Simulation summary

[r²SCAN + T-matrix and Boltzmann transport] diamond cubic Si in Fd-3m, interstitial Fe, charge +1, 3 unpaired electrons, no free-carrier scattering, 1e20 defects/cm³ (remark: this method missed its lab check on dopants that give free carriers; leaves out scattering by the defect's spin or reorientation; rough, as its electronic state depends on the k-points): reduction of the lattice thermal conductivity at 300 K = 48 %, added thermal resistivity at 300 K = 5.7 m K/kW
[PBEsol (partly with r²SCAN force constants) + T-matrix and Boltzmann transport] indium mononitride (InN), H interstitial, charge +1, no free-carrier scattering, 1e20 defects/cm³, averaged over directions (remark: the same calculation in r2SCAN missed its lab check on dopants that give free carriers; the defect's scattering is probably a little low; from a small supercell, whose images affect the defect strongly; the host's gap nearly or wholly closes in this functional; rough, as an atom is too loosely held to be harmonic): reduction of the lattice thermal conductivity at 300 K = 47 %, added thermal resistivity at 300 K = 7.8 m K/kW